Computed values

DFT-HSE06 run on trigonal TaMo2Si2C5 (P3m1, #156) finished: incompressibility = 234 GPa
DFT-PBEsol run on Hf2ZrPd3Zn6 (Imm2) finished: incompressibility = 142 GPa
DFT-r2SCAN run on cubic SrCaAuBi (F-43m, #216) finished: incompressibility = 42 GPa
PET-OMat-S (machine-learned potential) run on monoclinic GaIn3As3Sb (Cm, #8) finished: incompressibility = 47 GPa